DFT results

Q: What does DFT-LDA give for AgLi2PSe4 (I-42m)?
A: The orientationally averaged effective hole mass (harmonic average) is 0.890 mₑ.

Task: estimate the PET-MAD-S 1.6 (machine-learned potential) result for Hf6PtSn (#143).
Answer: cell volume per atom 21 Å³/atom

Q: What does PET-MAD-S 1.6+D3(BJ) (machine-learned potential) give for Cs3MoO3F3 (#146)?
A: The G_VRH is 9.19 GPa, the aggregate Young's modulus Y (VRH) is 25.32 GPa, the elastic constant C11 is 46.79 GPa, the elastic constant C12 is 30.74 GPa, the elastic constant C13 is 27.95 GPa and the elastic constant C33 is 43.42 GPa.

Task: estimate the optB88-vdW result for Nb2WMoSe8 (Pmm2) (+2.25% uniaxial strain along [100]).
Answer: DOS within ~0.4 eV of E_F 0.438 states/eV per atom, E(ε) − E(0) 4.398 meV atom⁻¹ and σ_uniaxial (tensile > 0) 2.750 GPa

Task: estimate the PBEsol+DMFT result for Mn5Ga2Si (#139).
Answer: largest lasting magnetic moment of any d shell in the paramagnetic regime 1.974 μ_B and highest instantaneous on-site magnetic moment of the d electrons 2.640 μ_B

Task: estimate the WC result for Mg3MoN3 (#63) (+1.6% biaxial strain in the (001) plane).
Answer: DOS within ~0.4 eV of E_F 0.141 states/eV per atom

Task: estimate the mTASK result for ordered Mg0.5Zn0.5GaAlO4 (#44).
Answer: median ħω of optical transitions 14.41 eV

Q: What does DFT-LDA give for Pb2SBr2 (#166)?
A: The elastic constant C33 is 46.12 GPa, the elastic constant C44 is 21.30 GPa and the VRH Poisson's ratio is 0.299.

Task: estimate the PET-OMat-S (machine-learned potential) result for NaLiMnS2 (#8).
Answer: ΔE_f -1.0 eV atom⁻¹

Q: What does r2SCAN meta-GGA give for BaNdMn2O5 (#123)?
A: The DOS within ~0.2 eV of E_F is 0.123 states/eV per atom, the spin polarisation of the electronic states near the Fermi level is 95.14 % and the maximum site-projected spin moment is 4.048 μ_B.

Q: What does r2SCAN meta-GGA give for MgIn2SeSTe2 (Pc)?
A: The ΔE_f is -0.8 eV atom⁻¹.

Q: What does M06 give for Cu2ZnGeS4 (#40) (-3% biaxial strain in the (001) plane) (remark: doubtful: the result may owe much to the strain of another method's geometry)?
A: The calculated E_gap is 2.2 eV.
When unstrained Cu2ZnGeS4 (orthorhombic, Pmn21) is measured, the band gap is 2.1 eV.